First-principles data

According to rev-vdW-DF2, CCCHCC adsorbed on the I-precovered (3.3 nm⁻²), Al/Co-terminated CoAl(110) surface (cell cross-section 0.91 nm^2) has a shortest bond from adsorbate C to surface Co of 1.85 Å, a shortest bond from adsorbate C to surface Al of 1.97 Å, a longest C-C bond length within the adsorbate of 1.44 Å and a C-H bond length within the adsorbate of 1.10 Å.